Calculated properties

DFT (PBEsol) predicts that As1 S1 Sb3 Sc5 (space group Imm2, No. 44) has an average volume per atom of 22.1 Å3/atom.

rSCAN gives Ba1 Ca1 O6 Sc1 Ta1 (space group F-43m, No. 216) an average volume per atom of 13.4 Å3/atom.

DFT (PBEsol) predicts that Al5 As4 In1 P2 (space group P1, No. 1) has an average volume per atom of 22.8 Å3/atom.

DFT (PBEsol) predicts that MgHg2SeTe2 (space group Cm) has an average volume per atom of 32.0 Å3/atom.

DFT (PBEsol) predicts that Bi1 Pt1 Se1 (space group P213, No. 198) has an average volume per atom of 22.3 Å3/atom.

SevenNet-0 (machine-learned potential) predicts that Co5 In2 Ni1 (space group I4/mmm, No. 139) has an average volume per atom of 13.1 Å3/atom.

r2SCAN meta-GGA gives Bi1 Ga1 Zn1 (space group F-43m, No. 216) an average volume per atom of 24.1 Å3/atom.

HSE06 hybrid DFT gives Pd1 Si2 (space group Pnnm, No. 58) an average volume per atom of 15.6 Å3/atom.

r2SCAN meta-GGA gives N5 Nb3 V1 (space group Cm, No. 8) an average volume per atom of 10.8 Å3/atom.

PET-OMat-S (machine-learned potential) gives ScSe2 (space group C2/m) an average volume per atom of 24.9 Å3/atom.

MACE-MPA-0 (machine-learned potential) predicts that Cu4 Mg3 Zr1 (space group R-3m, No. 166) has an average volume per atom of 16.1 Å3/atom.

PET-OMat-S (machine-learned potential) predicts that Bi1 P6 Sb7 Se2 (space group Cm, No. 8) has an average volume per atom of 25.6 Å3/atom.